HSE06 ΔSCF on r²SCAN geometries run on low-density a-InGaZnO4 model with ρ = 4.75 g·cm⁻³, random atom, defects: none (remark: not checked against measurements; a learned potential made the glass) finished: average Ga 2p binding energy shift of 16 sites with respect to the Ga average in the defect-free film = -0.18 eV, Ga 2p core-level binding energy shift relative to the Ga average in the defect-free film (minimum over 16 sites) = -0.69 eV, E_b(Ga 2p, highest of 16 sites) − E_b(Ga 2p, defect-free film mean) = 0.35 eV, 1-standard-deviation spread of the Ga 2p XPS chemical shift over 16 sites = 0.28 eV, average In 3d binding energy shift of 16 sites with respect to the In average in the defect-free film = -0.10 eV, In 3d core-level binding energy shift relative to the In average in the defect-free film (minimum over 16 sites) = -0.54 eV